W on the Si site at the (114)[1-10] symmetric tilt grain boundary in C11b WSi2, one antisite atom per 0.82 nm²
functional: GGA-PBEsol
remark: not checked against measurements
energy change on moving the solute from a substitutional site in bulk WSi2 to the most stable segregation site: -3.04 eV

S substituting for Si at the coincidence interface of tetragonal WSi2(110) with Si-terminated 3C-SiC(111), one solute atom per 0.71 nm², matched at 4:9 surface cells, rotated by 0.2°, SiC strained by -1.7% and -2.5%
functional: GGA-PBEsol
remark: not checked against measurements; an idealized interface, with no sites tried inside the SiC
energy change on moving the solute from a substitutional site in bulk WSi2 to the most stable segregation site: -2.34 eV

Cl substituting for W at the coincidence interface of tetragonal WSi2(110) with Ta-terminated WC-type TaN(0001), one solute atom per 0.71 nm², matched at 4:9 surface cells, rotated by 0.2°, TaN strained by 3.1% and 2.3%
functional: r²SCAN
remark: not checked against measurements; an idealized interface, with no sites tried inside the TaN
energy change on moving the solute from a substitutional site in bulk WSi2 to the most stable segregation site: -3.28 eV

Si-site C at the commensurate tetragonal WSi2(110)/TiN(111) heterointerface, Ti-terminated on the TiN side, substituting on the most open Si site, one solute atom per 0.71 nm², matched at 4:9 surface cells, rotated by 0.2°, TiN strained by 1.2% and 0.4%
functional: r²SCAN
remark: not checked against measurements; an idealized interface, with no sites tried inside the TiN; the solute relaxes over 1 Å off that site
E_seg vs. substitutional solute in bulk WSi2 (E_seg < 0: segregation favored): -1.36 eV